Calculated properties

r2SCAN+rVV10 run on R-3m NaLuS2(10-14) deposited on I-42d CuInS2(110) finished: work per unit area to separate the interface into two free surfaces = 0.660 J m⁻², shortest nearest-neighbor distance across the interface = 2.36 Å, interface dipole potential = -1.13 eV
r2SCAN+rVV10 run on R-3m NaYS2(0001) deposited on I4/mmm Cs2HgO2(110) finished: work per unit area to separate the interface into two free surfaces = 0.601 J m⁻², shortest nearest-neighbor distance across the interface = 2.24 Å, interface dipole potential = -0.686 eV
r2SCAN+rVV10 run on P42/mnm GeO2(100) deposited on Fm-3m CaS(100) finished: work per unit area to separate the interface into two free surfaces = 0.317 J m⁻², shortest nearest-neighbor distance across the interface = 2.83 Å, interface dipole potential = 0.556 eV
r2SCAN+rVV10 run on Pm-3m PrHg(110) deposited on P42/n Hf3Ge(110) finished: work per unit area to separate the interface into two free surfaces = 2.56 J m⁻², shortest nearest-neighbor distance across the interface = 2.93 Å, ΔΦ (film relative to the substrate) = -0.555 eV